Simulation summary

Compound  Case  Method  Remark  Result
clean InSb(110)  reaction PH3(g) → PH2* + H* (dissociative adsorption; PH2 goes to the In atom and H to the Sb atom) at two bonded surface atoms (bare In and bare Sb), 1.80 nm² cell  transition-state theory on HSE06-D3(BJ)//r2SCAN+rVV10  r2SCAN+rVV10 missed its lab check on barriers  log10 of the rate of crossing the barrier in s⁻¹ (from the gas at 1 Torr, per free site, 300 °C) -3.9; log10 of the rate of crossing the barrier in s⁻¹ (from the gas at 1 Torr, per free site, 400 °C) -2.9; log10 of the rate of crossing the barrier in s⁻¹ (from the gas at 1 Torr, per free site, 500 °C) -2.2; log10 of the rate constant of crossing the barrier in s⁻¹ (from the adsorbed state, 300 °C) -0.7; log10 of the rate constant of crossing the barrier in s⁻¹ (from the adsorbed state, 400 °C) 1.2; log10 of the rate constant of crossing the barrier in s⁻¹ (from the adsorbed state, 500 °C) 2.6
Ge(100)-(2×1):F with one F per dimer atom  etch step (*Ge)2GeF2 + HCl(g) → (*Ge)GeClF2 + *GeH (HCl breaking the Ge-Ge back bond; once the site has reacted with 1 F2), 1.28 nm² surface cell  transition-state theory on rev-vdW-DF2//r2SCAN+rVV10  r2SCAN+rVV10 missed its lab check on barriers  log10 of the rate of crossing the barrier in s⁻¹ (from the gas at 1 Torr, per free site, 25 °C) -16.9; log10 of the rate of crossing the barrier in s⁻¹ (from the gas at 1 Torr, per free site, 250 °C) -8.5; log10 of the rate of crossing the barrier in s⁻¹ (from the gas at 1 Torr, per free site, 600 °C) -4.0; log10 of the rate constant of crossing the barrier in s⁻¹ (from the adsorbed state, 25 °C) -10.5; log10 of the rate constant of crossing the barrier in s⁻¹ (from the adsorbed state, 250 °C) -0.6
H-covered InN(0001)  reaction SiH2Cl2(g) + H* → SiH2Cl* + HCl(g) (exchange with a surface group; the molecule's Cl atom bonds to the surface group's H atom, and the rest of the molecule stays on the surface) at a surface In atom, H on three top atoms in four, 1.30 nm² cell  transition-state theory on r2SCAN+rVV10  not checked against measurements; other bonds change too; the products lie above the transition state  log10 of the rate of crossing the barrier in s⁻¹ (from the gas at 1 Torr, per free site, 400 °C) 0.8; log10 of the rate of crossing the barrier in s⁻¹ (from the gas at 1 Torr, per free site, 550 °C) 1.0; log10 of the rate of crossing the barrier in s⁻¹ (from the gas at 1 Torr, per free site, 700 °C) 1.2
anatase TiO2(001) ALD starting surface with 4.7 terminal hydroxyls (OH) per nm²  reaction O-Ti(OEt)3* + H2O → O-Ti(OH)(OEt)2* + EtOH (co-reactant's ligand exchange; following O-H* + Ti(OEt)4 → O-Ti(OEt)3* + EtOH; the grafted Ti is bonded to one O and one OH of the surface), 1.28 nm² surface cell  transition-state theory on r2SCAN+rVV10  this method missed its lab check on barriers; the products lie above the transition state  log10 of the rate of crossing the barrier in s⁻¹ (from the gas at 1 Torr, per free site, 100 °C) 1.0; log10 of the rate of crossing the barrier in s⁻¹ (from the gas at 1 Torr, per free site, 200 °C) 1.1; log10 of the rate of crossing the barrier in s⁻¹ (from the gas at 1 Torr, per free site, 300 °C) 1.2; log10 of the rate of crossing the barrier in s⁻¹ (from the gas at 1 Torr, per free site, 400 °C) 1.3; log10 of the rate constant of crossing the barrier in s⁻¹ (from the adsorbed state, 100 °C) 4.8; log10 of the rate constant of crossing the barrier in s⁻¹ (from the adsorbed state, 200 °C) 6.6
Si(110), with one H on each top Si atom  etch step (*Si)(*SiH)2Si• + CF4(g) → (*Si)(*SiH)2SiF + CF3(g) (the dangling bond taking F from CF4), 1.25 nm² cell  transition-state theory on HSE06-D3(BJ)//r2SCAN+rVV10 with a ωB97M-V cluster correction  r2SCAN+rVV10 missed its lab check on barriers; semilocal DFT tends to lower or remove radicals' barriers  log10 of the rate of crossing the barrier in s⁻¹ (from the gas at 1 Torr, per free site, 25 °C) -22.8; log10 of the rate of crossing the barrier in s⁻¹ (from the gas at 1 Torr, per free site, 250 °C) -11.5; log10 of the rate of crossing the barrier in s⁻¹ (from the gas at 1 Torr, per free site, 600 °C) -5.3; log10 of the rate constant of crossing the barrier in s⁻¹ (from the adsorbed state, 25 °C) -14.3
chlorinated monoclinic HfO2(-111), with 9.2 Cl per nm²  ligand transfer Cl* + Hdmae → dmae* + HCl (dmae = 2-dimethylaminoethoxide), which hands dmae to a top Hf atom (originally bonded to 4 O and 3 Cl), 1.31 nm² cell  transition-state theory on HSE06-D3(BJ)//r2SCAN+rVV10  r2SCAN+rVV10 missed its lab check on barriers; a lower path may exist; includes the strain of a crowded layer  log10 of the rate of crossing the barrier in s⁻¹ (from the gas at 1 Torr, per free site, 150 °C) -7.5; log10 of the rate of crossing the barrier in s⁻¹ (from the gas at 1 Torr, per free site, 250 °C) -6.2; log10 of the rate of crossing the barrier in s⁻¹ (from the gas at 1 Torr, per free site, 350 °C) -5.2; log10 of the rate constant of crossing the barrier in s⁻¹ (from the adsorbed state, 150 °C) -2.0; log10 of the rate constant of crossing the barrier in s⁻¹ (from the adsorbed state, 250 °C) 0.8; log10 of the rate constant of crossing the barrier in s⁻¹ (from the adsorbed state, 350 °C) 2.8
Si0.5Ge0.5(100)-(2×1):Cl (one Cl per dimer atom)  etch step (*Ge)(*Si)GeCl2 + H(g) → (*Ge)GeHCl2 + *Si• (H• breaking the Ge-Si back bond, from the Ge side; once the site has reacted with 1 Cl2), at a site with one Ge that starts bonded to Cl at 2.18, Cl at 2.27, Si at 2.44 and Ge at 2.52 Å, whose 2.44 Å bond breaks, 1.22 nm² cell  transition-state theory on r2SCAN+rVV10  this method missed its lab check on barriers; a lower path may exist; for an etchant aimed at that atom, though a free one may go elsewhere; includes the strain of a crowded layer; one random arrangement of the alloy; semilocal DFT tends to lower or remove radicals' barriers  log10 of the rate of crossing the barrier in s⁻¹ (from the gas at 1 Torr, per free site, 25 °C) 5.1; log10 of the rate of crossing the barrier in s⁻¹ (from the gas at 1 Torr, per free site, 250 °C) 5.2; log10 of the rate of crossing the barrier in s⁻¹ (from the gas at 1 Torr, per free site, 600 °C) 5.4
adsorbate-free monoclinic ZrO2(001)  etch step CH3F(g) → CH3 (on 1 O) + F (on 2 Zr) (CH3F breaking its C-F bond), 1.07 nm² surface cell  transition-state theory on rev-vdW-DF2//r2SCAN+rVV10  not checked against measurements; the surface is metastable, as it has a lower form  log10 of the rate of crossing the barrier in s⁻¹ (from the gas at 1 Torr, per free site, 250 °C) -2.6; log10 of the rate of crossing the barrier in s⁻¹ (from the gas at 1 Torr, per free site, 600 °C) -0.6; log10 of the rate constant of crossing the barrier in s⁻¹ (from the adsorbed state, 25 °C) -6.6; log10 of the rate constant of crossing the barrier in s⁻¹ (from the adsorbed state, 250 °C) 1.5; log10 of the rate constant of crossing the barrier in s⁻¹ (from the adsorbed state, 600 °C) 5.9
hydroxylated β-phase Ga2O3(010) surface, with terminal and bridging OH densities of 5.8 and 5.8 nm⁻²  reaction O-H* + SiH2Cl2 → O-SiH2Cl* + HCl (first ligand exchange), 1.37 nm² supercell  transition-state theory on rev-vdW-DF2//r2SCAN+rVV10  r2SCAN+rVV10 missed its lab check on barriers; a higher saddle may lie on the way; a lower path may exist; other bonds change too  log10 of the rate of crossing the barrier in s⁻¹ (from the gas at 1 Torr, per free site, 100 °C) 1.2; log10 of the rate of crossing the barrier in s⁻¹ (from the gas at 1 Torr, per free site, 200 °C) 1.1; log10 of the rate of crossing the barrier in s⁻¹ (from the gas at 1 Torr, per free site, 300 °C) 1.1; log10 of the rate of crossing the barrier in s⁻¹ (from the gas at 1 Torr, per free site, 400 °C) 1.1
α-cristobalite SiO2(101) surface with 4.9 single silanol groups/nm²  reaction O-AlMeCl* + H2 → O-AlHCl* + CH4 (co-reactant's ligand exchange; following O-H* + AlMe2Cl → O-AlMeCl* + CH4; the grafted Al is bonded to one O and one OH of the surface), 1.63 nm² supercell  transition-state theory on HSE06-D3(BJ)//r2SCAN+rVV10  r2SCAN+rVV10 missed its lab check on barriers  log10 of the rate of crossing the barrier in s⁻¹ (from the gas at 1 Torr, per free site, 100 °C) -21.8; log10 of the rate of crossing the barrier in s⁻¹ (from the gas at 1 Torr, per free site, 200 °C) -16.5; log10 of the rate of crossing the barrier in s⁻¹ (from the gas at 1 Torr, per free site, 300 °C) -13.0; log10 of the rate of crossing the barrier in s⁻¹ (from the gas at 1 Torr, per free site, 400 °C) -10.6
2×1-reconstructed diamond(001) surface, otherwise fully H-terminated  reaction C2H4(g) → C2H4* (addition to dangling bonds; one C atom bonds to each site) at the two atoms of one dimer (bare C and bare C), 1.01 nm² surface cell  transition-state theory on rev-vdW-DF2//r2SCAN+rVV10  r2SCAN+rVV10 missed its lab check on barriers  log10 of the rate of crossing the barrier in s⁻¹ (from the gas at 1 Torr, per free site, 700 °C) -5.6; log10 of the rate of crossing the barrier in s⁻¹ (from the gas at 1 Torr, per free site, 900 °C) -4.3; log10 of the rate of crossing the barrier in s⁻¹ (from the gas at 1 Torr, per free site, 1100 °C) -3.3
clean InAs (110)  reaction H2O(g) → OH* + H* (dissociative adsorption; OH goes to the In atom and H to the As atom) at two bonded surface atoms (bare In and bare As), 1.57 nm² surface cell  transition-state theory on HSE06-D3(BJ)//r2SCAN+rVV10  r2SCAN+rVV10 missed its lab check on barriers  log10 of the rate of crossing the barrier in s⁻¹ (from the gas at 1 Torr, per free site, 400 °C) -3.2; log10 of the rate of crossing the barrier in s⁻¹ (from the gas at 1 Torr, per free site, 550 °C) -2.1; log10 of the rate of crossing the barrier in s⁻¹ (from the gas at 1 Torr, per free site, 700 °C) -1.2; log10 of the rate constant of crossing the barrier in s⁻¹ (from the adsorbed state, 400 °C) 1.4; log10 of the rate constant of crossing the barrier in s⁻¹ (from the adsorbed state, 550 °C) 3.5; log10 of the rate constant of crossing the barrier in s⁻¹ (from the adsorbed state, 700 °C) 5.0